First-principles data

Calculations on V2B3 (space group Cmcm) with r²SCAN + Boltzmann transport (remark: this method missed its lab check) yield an electrical resistivity due to phonon scattering at 295 K, current along a of 12.7 micro-ohm cm, an electron-phonon resistivity at 295 K along [010] of 16.5 micro-ohm cm, a phonon-limited electrical resistivity along c at 295 K of 10.5 micro-ohm cm and a direction-averaged phonon-limited resistivity at 295 K of 12.8 micro-ohm cm.
Calculations on LiIr (space group P-6m2) with PBEsol + Boltzmann transport (remark: the same calculation in r2SCAN missed its lab check) yield an electrical resistivity due to phonon scattering at 295 K, current along a of 5.81 micro-ohm cm, a phonon-limited electrical resistivity along c at 295 K of 1470 micro-ohm cm and a direction-averaged phonon-limited resistivity at 295 K of 8.70 micro-ohm cm.
Calculations on PdY (space group Cmcm) (axes a < c < b) with PBEsol + Boltzmann transport with electron-phonon scattering (remark: the same calculation in r2SCAN missed its lab check) yield an electrical resistivity due to phonon scattering at 295 K, current along a of 14.2 micro-ohm cm, an electron-phonon resistivity at 295 K along [010] of 24.4 micro-ohm cm, a phonon-limited electrical resistivity along c at 295 K of 10.2 micro-ohm cm, an electron-phonon resistivity ρe-ph at 295 K (inverse of the orientationally averaged conductivity) of 14.3 micro-ohm cm and an EMFP at 295 K (ρλ product / phonon-limited resistivity) of 8.58 nm.
With RPBE + Boltzmann transport, we obtain for L12 Rh3Sc (remark: the same calculation in r2SCAN missed its lab check) an intrinsic (phonon-limited) resistivity ρ at 295 K of 16.2 micro-ohm cm, an intrinsic (phonon-limited) resistivity ρ at 373 K of 20.6 micro-ohm cm and an intrinsic (phonon-limited) resistivity ρ at 673 K of 37.1 micro-ohm cm.
With PBEsol + Boltzmann transport with electron-phonon scattering, we obtain for SnAuLi2 (space group F-43m) (remark: the same calculation in r2SCAN missed its lab check) an intrinsic (phonon-limited) resistivity ρ at 295 K of 9.77 micro-ohm cm and an EMFP at 295 K (ρλ product / phonon-limited resistivity) of 12.1 nm.
With PBEsol + Boltzmann transport, we obtain for CuPt7 (space group Fm-3m) (remark: the same calculation in r2SCAN missed its lab check) an intrinsic (phonon-limited) resistivity ρ at 295 K of 8.02 micro-ohm cm, an intrinsic (phonon-limited) resistivity ρ at 373 K of 10.2 micro-ohm cm and an intrinsic (phonon-limited) resistivity ρ at 673 K of 18.1 micro-ohm cm.
Calculations on AuLi2Ge (space group F-43m) with RPBE + Boltzmann transport with electron-phonon scattering (remark: the same calculation in r2SCAN missed its lab check) yield an intrinsic (phonon-limited) resistivity ρ at 295 K of 16.0 micro-ohm cm and an EMFP at 295 K (ρλ product / phonon-limited resistivity) of 7.22 nm.
Calculations on AlAgLi2 (space group F-43m) with PBEsol + Boltzmann transport (remark: the same calculation in r2SCAN missed its lab check) yield an intrinsic (phonon-limited) resistivity ρ at 295 K of 6.37 micro-ohm cm, an intrinsic (phonon-limited) resistivity ρ at 373 K of 8.36 micro-ohm cm and an intrinsic (phonon-limited) resistivity ρ at 673 K of 15.7 micro-ohm cm.
Calculations on 1T-HfTe2 (space group P-3m1) with r²SCAN + Boltzmann transport with electron-phonon scattering (remark: this method missed its lab check; without dispersion, so weakly bound layers or chains may lie too far apart; its Fermi surface is small, so slight doping could change this greatly; it has a gap, or nearly one, in some functional, so may be no metal; the lattice has imaginary phonons at 295 K in one or more functionals; may not be converged; the phonons aren't converged) yield an electrical resistivity due to phonon scattering at 295 K, current along a of 224 micro-ohm cm, a phonon-limited electrical resistivity along c at 295 K of 2250 micro-ohm cm, an electron-phonon resistivity ρe-ph at 295 K (inverse of the orientationally averaged conductivity) of 320 micro-ohm cm and an EMFP at 295 K (ρλ product / phonon-limited resistivity) of 8.54 nm.
With PBEsol + Boltzmann transport, we obtain for Al2Pt3Sr (space group P6/mmm) (remark: the same calculation in r2SCAN missed its lab check; the lattice has imaginary phonons at 295 K in one or more functionals) an electrical resistivity due to phonon scattering at 295 K, current along a of 26.8 micro-ohm cm, a phonon-limited electrical resistivity along c at 295 K of 5.09 micro-ohm cm and a direction-averaged phonon-limited resistivity at 295 K of 11.1 micro-ohm cm.
Calculations on TiNiSi-type RuScSi with RPBE + Boltzmann transport (remark: the same calculation in r2SCAN missed its lab check; the mean free path is too short for Boltzmann transport to be reliable) yield an electrical resistivity due to phonon scattering at 295 K, current along a of 135 micro-ohm cm, an electron-phonon resistivity at 295 K along [010] of 47.3 micro-ohm cm, a phonon-limited electrical resistivity along c at 295 K of 75.7 micro-ohm cm and a direction-averaged phonon-limited resistivity at 295 K of 71.8 micro-ohm cm.
With r²SCAN + Boltzmann transport with electron-phonon scattering, we obtain for NiH (space group Fm-3m) (remark: this method missed its lab check) an intrinsic (phonon-limited) resistivity ρ at 295 K of 4.74 micro-ohm cm and an EMFP at 295 K (ρλ product / phonon-limited resistivity) of 14.7 nm.
With r²SCAN + Boltzmann transport, we obtain for CsCl-type ZnRh (remark: this method missed its lab check) an intrinsic (phonon-limited) resistivity ρ at 295 K of 4.45 micro-ohm cm, an intrinsic (phonon-limited) resistivity ρ at 373 K of 5.74 micro-ohm cm and an intrinsic (phonon-limited) resistivity ρ at 673 K of 10.8 micro-ohm cm.
Calculations on D022-Ga3Ti with RPBE + Boltzmann transport (remark: the same calculation in r2SCAN missed its lab check) yield an electrical resistivity due to phonon scattering at 295 K, current along a of 13.3 micro-ohm cm, a phonon-limited electrical resistivity along c at 295 K of 14.9 micro-ohm cm and a direction-averaged phonon-limited resistivity at 295 K of 13.8 micro-ohm cm.
Calculations on Cu2Cd Laves phase (space group P63/mmc) with RPBE + Boltzmann transport (remark: the same calculation in r2SCAN missed its lab check) yield an electrical resistivity due to phonon scattering at 295 K, current along a of 6.81 micro-ohm cm, a phonon-limited electrical resistivity along c at 295 K of 8.21 micro-ohm cm and a direction-averaged phonon-limited resistivity at 295 K of 7.22 micro-ohm cm.
With PBEsol + Boltzmann transport with electron-phonon scattering, we obtain for CdHg2 (space group I4/mmm) (remark: the same calculation in r2SCAN missed its lab check; the lattice has imaginary phonons at 295 K in one or more functionals; the phonons aren't converged) an electrical resistivity due to phonon scattering at 295 K, current along a of 18.5 micro-ohm cm, a phonon-limited electrical resistivity along c at 295 K of 14.1 micro-ohm cm, an electron-phonon resistivity ρe-ph at 295 K (inverse of the orientationally averaged conductivity) of 16.8 micro-ohm cm and an EMFP at 295 K (ρλ product / phonon-limited resistivity) of 6.52 nm.